Calculated properties

Calculations on YCrNi6 (P4/mmm) with PET-OMat-S (machine-learned potential) yield a bulk modulus of 144 GPa.
With SevenNet-0+D3(BJ) (machine-learned potential), we obtain for PdS2Br6 (P-1) (in the unit cell of PdSe2Br6) (remark: doubtful: it relaxed to a cell whose proportions differ from the given one's by over 8%) a bulk modulus of 7 GPa.
With r2SCAN meta-GGA, we obtain for IrSbTe (Pmn21) a bulk modulus of 128 GPa.
With rVV10, we obtain for C24H20ClNO2Se2 (P-1) a bulk modulus of 9 GPa.
Calculations on Ba3SrAu2O (Cmme) with MACE-MPA-0 (machine-learned potential) yield a bulk modulus of 32 GPa.
Calculations on CrRuGa (P3m1) with DFT (PBEsol) (remark: doubtful) yield a bulk modulus of 203 GPa.
Calculations on Co11Si5 (Pm-3m) with MACE-MPA-0 (machine-learned potential) yield a bulk modulus of 246 GPa.
With MACE-MPA-0 (machine-learned potential), we obtain for BaScTi2O6 (P4/mmm) a bulk modulus of 177 GPa.